DFT results

formula  case  theory  length of the new Ge-Ge bond in the product [Å]
chlorine-passivated germanium (111) surface  reaction GeH4(g) + Cl* → GeH3* + HCl(g) (exchange with a surface group; the two bonds swap partners) at a surface Ge atom, 1.25 nm² cell  r2SCAN+rVV10  2.45